Computed values

We ran r2SCAN on Pd2Ti4N3 [P-3m1] and found that its modulus of rigidity is 103 GPa and its Young's modulus (Y) is 266 GPa. When a (31-2)-oriented Fe2Pd5 surface [C2/c] is calculated with r2SCAN, the work function is 4.7 eV. When Ca3As2S6 [P-1] is calculated with r²SCAN, without spin-orbit coupling, averaged at 300 K, over all directions, the avg. mh* is 0.85 mₑ. When InSnBr3 [Pnma] is calculated with r2SCAN, the modulus of rigidity is 7 GPa and the Young's modulus (Y) is 19 GPa. We ran r²SCAN+rVV10 on NaBa2La5Zn18Si6 [P4/mmm] and found that its total magnetic moment per atom is 0.0 Bohr magnetons per atom. We ran r2SCAN on Hf4Zr2Sn3N4 [P3m1] and found that its average volume per atom is 16 Å^3/atom. We ran r²SCAN+rVV10 on a (0001)-oriented RuBr2 surface [P-3m1] and found that its E_vac − E_VBM is 5.0 eV. We ran r²SCAN+rVV10 on a (109)-oriented Bi4Cu8O4S7 surface [I-4m2] and found that its surface energy γ is 0.7 J m-2.